With r2SCAN+rVV10, we obtain for Pm-3m TmTl(100) on P212121 As2O5(100) (remark: this method failed a lab check: work of separation) a work of separation of 6.49 J/m².
Calculations on tetragonal Cs2HgO2(001) on hexagonal WSe2(0001) with r2SCAN+rVV10 with HSE06 band edges yield a valence offset (film less substrate) of 0.423 eV and a conduction offset (film less substrate) of 2.41 eV.
With r2SCAN+rVV10 with HSE06 band edges, we obtain for Pm-3m ThRh3(110) on Pbca PdS2(001) (remark: this method failed a lab check: a barrier's change between two metals on one substrate) an electron barrier of 0.364 eV and a hole barrier of 0.541 eV.
With r2SCAN+rVV10, we obtain for a film of CsCl-type PrCd(110) on trigonal BeF2(10-11) a shortest distance across of 2.52 Å and an interface dipole of 0.431 eV.
With r2SCAN+rVV10 with HSE06 band edges, we obtain for Pm-3m ScAl3(100) on P63mc BeO(11-20) (remark: this method failed a lab check: a barrier's change between two metals on one substrate) an electron barrier of 4.31 eV and a hole barrier of 5.29 eV.
With r2SCAN+rVV10, we obtain for P63/mmc NiAs(10-10) on F-43m InAs(110) a shortest distance across of 2.43 Å and an interface dipole of 0.522 eV.
Calculations on orthorhombic K2Se3(010) on cubic LiBr(100) with r2SCAN+rVV10 with HSE06 band edges yield a valence offset (film less substrate) of 1.99 eV and a conduction offset (film less substrate) of -2.66 eV.
Calculations on monoclinic Sb2AsS2(20-1) on rhombohedral Sb2Te3(0001) with r2SCAN+rVV10 with HSE06 band edges yield a valence offset (film less substrate) of 0.400 eV and a conduction offset (film less substrate) of 0.795 eV.
With HSE06 with r2SCAN's spin-orbit shift, we obtain for a bilayer with WTe2 on top of PtS2 a computed lower sheet's gap of 2.62 eV and a computed upper sheet's gap of 1.14 eV.
Calculations on a film of rhombohedral KErS2(0001) on fluorite CaF2(111) with r2SCAN+rVV10 yield a work of separation of 0.237 J/m², a shortest distance across of 2.88 Å and an interface dipole of -0.414 eV.
Calculations on a film of hexagonal NbB2(10-11) on cubic PbSe(110) with r2SCAN+rVV10 yield a shortest distance across of 2.02 Å and an interface dipole of 0.285 eV.
Calculations on a film of CaFe2O4-type SrY2O4(001) on cubic Ge(110), fit 2 with r2SCAN+rVV10 yield a work of separation of 1.30 J/m², a shortest distance across of 1.91 Å and an interface dipole of -1.90 eV.
With r2SCAN+rVV10, we obtain for a bilayer with TiNBr on top of InSe a binding energy of 10.6 meV/Å², a spacing of 3.54 Å and an interface dipole of -0.0208 eV.
With r2SCAN+rVV10, we obtain for a film of fcc Al(110) on orthorhombic HfGeTe4(010) (remark: this method failed a lab check: work of separation) a work of separation of 0.503 J/m².
Calculations on a film of rhombohedral CrI3(0001) on zircon-type ZrSiO4(100) with r2SCAN+rVV10 yield a work of separation of 0.275 J/m², a shortest distance across of 3.23 Å and an interface dipole of -0.0156 eV.
With r2SCAN+rVV10 with HSE06 band edges, we obtain for orthorhombic LaYO3(001) on cubic GaSb(110) a valence offset (film less substrate) of -3.01 eV and a conduction offset (film less substrate) of 2.73 eV.
With r2SCAN+rVV10, we obtain for a film of orthorhombic BaTiO3(100) on tetragonal SrS2(112) a work of separation of 1.13 J/m², a shortest distance across of 2.46 Å and an interface dipole of -0.0102 eV.
With r2SCAN+rVV10, we obtain for a film of orthorhombic Ba5Sb4(100) on cubic NaCl(100) a work of separation of 0.325 J/m², a shortest distance across of 3.08 Å and an interface dipole of 1.25 eV.
With r2SCAN+rVV10, we obtain for Fm-3m Al(110) on F-43m CuBr(110) a shortest distance across of 2.40 Å and an interface dipole of -0.581 eV.
Calculations on Fm-3m Ag(100) on P21/c Pb2O3(10-1) with r2SCAN+rVV10 (remark: this method failed a lab check: work of separation) yield a work of separation of 1.30 J/m².
With r2SCAN+rVV10 with HSE06 band edges, we obtain for the fcc Co(100)/rhombohedral NaTmS2(10-14) contact (remark: this method failed a lab check: a barrier's change between two metals on one substrate; 4f levels left out) an electron barrier of 0.797 eV and a hole barrier of 2.37 eV.
Calculations on Pm-3m Ba3SnO(110) on P21/c As2Se3(010) with r2SCAN+rVV10 with HSE06 band edges (remark: this method failed a lab check: a barrier's change between two metals on one substrate) yield an electron barrier of 0.845 eV and a hole barrier of 1.12 eV.
With HSE06+SOC, we obtain for In0.0625Al0.5Ga0.4375As/InP on InP(001) an electron barrier from the first layer into the second of -0.354 eV, a hole barrier from the first layer into the second of 0.343 eV, a computed first layer's gap of 1.40 eV and a computed second layer's gap of 1.38 eV.
Calculations on a film of fcc Au(100) on cubic BaS(100) with r2SCAN+rVV10 yield a shortest distance across of 2.70 Å and an interface dipole of 2.31 eV.
With r2SCAN, we obtain for intermetallic Ti3Sn (space group Pm-3m) an energy of formation of -0.30 eV/atom.
Calculations on Fm-3m SrCl2(111) on Pmna PdP2O6(210) with r2SCAN+rVV10 with HSE06 band edges yield a valence offset (film less substrate) of -0.343 eV and a conduction offset (film less substrate) of 2.35 eV.
With r2SCAN+rVV10, we obtain for the BaSiS3 (100) surface (space group P21/c) a surface energy of 0.38 J/m2.
With r2SCAN+rVV10, we obtain for Pm-3m FeRh(100) on I4/mmm CaO2(001) (remark: this method failed a lab check: work of separation) a work of separation of 5.55 J/m².
Calculations on a film of cubic SrO(100) on hexagonal CdSe(10-10), fit 2 with r2SCAN+rVV10 yield a work of separation of 0.615 J/m², a shortest distance across of 2.22 Å and an interface dipole of -2.00 eV.
Calculations on a film of hexagonal Sr(0001) on hexagonal MoSe2(0001) with r2SCAN+rVV10 (remark: this method failed a lab check: work of separation) yield a work of separation of 0.972 J/m².
With r2SCAN+rVV10 with HSE06 band edges, we obtain for orthorhombic Sr3As4(010) on cubic GaP(100) a valence offset (film less substrate) of 0.00943 eV and a conduction offset (film less substrate) of -1.07 eV.
With r2SCAN+rVV10, we obtain for a film of orthorhombic InI(001) on hexagonal MoTe2(0001) a work of separation of 0.303 J/m², a shortest distance across of 3.72 Å and an interface dipole of 0.105 eV.